With non-spin-polarized r²SCAN+rVV10//rev-vdW-DF2 in VASP, we obtain for CCCHCHCC* → CCHCHCC* + C* on Rh(100) (remark: the same calculation in rev-vdW-DF2 missed its lab check; these minima needn't be the lowest) a forward barrier height from the neighboring reactant-side minimum to the saddle point of 1.152 eV and an activation energy for the back reaction from the local minimum just after the saddle point of 0.817 eV.
With non-spin-polarized r²SCAN+rVV10//rev-vdW-DF2 in VASP, we obtain for the reaction CFCCHC(CF2)O* → CF2CCHCCF* + O* on θ-CuAl2(101) (remark: the same calculation in rev-vdW-DF2 missed its lab check; these minima needn't be the lowest) a forward barrier height from the neighboring reactant-side minimum to the saddle point of 0.759 eV and an activation energy for the back reaction from the local minimum just after the saddle point of 2.130 eV.
Calculations on the reaction CHNH2* → NH2* + CH* on Mo5Si3(110) with non-spin-polarized r²SCAN+rVV10//rev-vdW-DF2 in VASP (remark: the same calculation in rev-vdW-DF2 missed its lab check; these minima needn't be the lowest) yield a forward barrier height from the neighboring reactant-side minimum to the saddle point of 0.786 eV and an activation energy for the back reaction from the local minimum just after the saddle point of 1.155 eV.
Calculations on the reaction SiBrI<sub>2</sub>* → SiBrI* + I* on HfSi(210) with non-spin-polarized r²SCAN+rVV10//rev-vdW-DF2 in VASP (remark: the same calculation in rev-vdW-DF2 missed its lab check; these minima needn't be the lowest) yield a forward barrier height from the neighboring reactant-side minimum to the saddle point of 0.066 eV and an activation energy for the back reaction from the local minimum just after the saddle point of 0.213 eV.